Formula & Symmetry & Method & Root-mean-square displacement of V along one axis at 298 K by HSE06 [Å] & Mean frequency of V's vibrations by HSE06 [cm⁻¹] \\
\hline
CaLaCrVO6 & Pc & harmonic phonons in HSE06 (with PBEsol+U's Born charges) & 0.057 & 323 \\